Computed values

MoSeTe in C2/m, no. 12 was studied in DFT (LDA), where its electronic density of states near the Fermi level (within about 0.2 eV) equals 0.329 states/eV per atom.

TiRh4Zn2Ge in P4/mmm (+2% biaxial strain in the (001) plane, other dimensions held) was studied in PET-MAD-S 1.6 (machine-learned potential), where its total energy per atom referenced to zero strain equals 13.02 meV per atom and its ⟨σ$_∥$⟩ (tension positive) equals 7.367 GPa.

Cu4Zn2SiGeSe6Te2 in Pm was studied in B1WC, where its theoretical minimum direct band gap equals 0.874 eV.

Within SevenNet-0 (machine-learned potential), Co$_2$CrMgB$_4$ in Pmmm, no. 47 (remark: without LO-TO splitting) is found to have a highest-frequency Γ mode without LO–TO splitting of 901 cm^-1.

V$_4$Si$_2$CN in P$\bar{3}$m1, no. 164 was studied in PBEsol+DMFT, where its largest paramagnetic-state d-shell local moment at long times equals 0.236 μ_B, its largest instantaneous d-shell magnetic moment equals 1.829 μ_B and its quasiparticle mass enhancement equals 1.264.

HgCu$_2$SiS$_2$TeSe in P1, no. 1 (biaxial ε$_∥$ = -3%, (001) plane) was studied in optB88-vdW, where its theoretical minimum direct band gap equals 0.620 eV.

Within DFT-PBEsol, Ba2RhPdSn4 in Amm2 (+3% biaxial strain in the (100) plane, other dimensions held) (remark: doubtful: the k-mesh, or the interpolation on it, may be too coarse) is found to have an electronic density of states near the Fermi level (within about 0.2 eV) of 0.481 states/eV per atom.

CoInAl2 in Cmcm was studied in DFT-PBEsol, where its electronic density of states near the Fermi level (within about 0.2 eV) equals 0.412 states/eV per atom, its isotropic shear modulus μ (Hill approximation) equals 40.57 GPa, its Young's modulus E in the Hill approximation equals 107.8 GPa, its ν$_H$ equals 0.329, its longitudinal sound velocity v$_l$ (polycrystalline) equals 5.136 km s⁻¹ and its shear sound speed (polycrystalline) equals 2.596 km s⁻¹.